compound  theory  remark  interstitial O migration energy along [0001] [eV]  interstitial O migration energy along [5-720] [eV]
O diffusion along the Σ13 (31-40)[0001] symmetric tilt grain boundary in hcp Ru  RPBE  the same calculation in r2SCAN missed its lab check  0.78  1.52